First-principles data

With SevenNet-l3i5 (machine-learned potential), we obtain for Sn4Ge3C in P-43m, no. 215 an energy of mixing from SnGe and SnC in the F-43m structure of 142.0 meV/atom.